Simulation summary

| crystal | symmetry | functional | enthalpy of formation [eV atom⁻¹] |
|---|---|---|---|
| CdTl$_2$F$_4$ | I4/mmm, tetragonal | r2SCAN | -2.12 |
| PaMnTlO$_6$ | P312, trigonal | r2SCAN | -2.28 |
| Cu$_4$Nb$_5$Si$_4$ | I4/m, tetragonal | r2SCAN | -0.54 |
| RhV$_2$Nb | Ama2, orthorhombic | r2SCAN | -0.30 |
| cubic NpP$_2$O$_7$ | - | r2SCAN | -2.79 |
| AlGaIr$_4$Sc$_2$ | P4/mmm, tetragonal | r2SCAN | -0.98 |
| ZrPdAgZn | F-43m | r2SCAN | -0.35 |
| Ca$_5$Ba$_4$ | I4/mmm, tetragonal | r2SCAN | 0.03 |
| Zn$_8$Mg$_3$Sr$_3$ | Immm, orthorhombic | r2SCAN | -0.20 |
| Zn$_6$Au$_5$Cu | Immm, orthorhombic | r2SCAN | -0.19 |
| Ho4NiB14 | P4/mnc | r2SCAN | -0.70 |
| Pt$_4$MgSr | F$\bar{4}$3m, cubic | r2SCAN | -0.75 |
| TaOBr$_3$ | C2/m, monoclinic | r2SCAN+rVV10 | -1.65 |
| K$_2$Rb$_2$OI$_2$ | I4/mmm, tetragonal | r2SCAN+rVV10 | -1.53 |
| Zr$_3$Cu$_2$Tl$_2$S$_8$ | C2/m, monoclinic | r2SCAN | -1.31 |
| Al$_2$Cs$_3$F$_9$ | P6$_3$/mmc, hexagonal | r2SCAN | -3.57 |
| TcAgNa$_2$F$_8$ | Cmmm, orthorhombic | r2SCAN | -2.41 |
| Ag$_4$ScY | C2/m, monoclinic | r2SCAN | -0.29 |
| Hf3GeC2 | P63/mmc | r2SCAN | -0.98 |
| CuIrRhBa | R3m, rhombohedral | r2SCAN | -0.17 |
| U$_3$RhRb$_2$O$_{12}$ | R$\bar{3}$m, rhombohedral | r2SCAN | -2.68 |
| ScY$_4$Se$_7$ | Cm, monoclinic | r2SCAN+rVV10 | -2.14 |
| Ir$_7$Sc$_3$B$_2$ | Cmmm, orthorhombic | r2SCAN | -0.77 |
| Al$_2$Ag$_2$MgLa | P$\bar{3}$m1, trigonal | r2SCAN | -0.31 |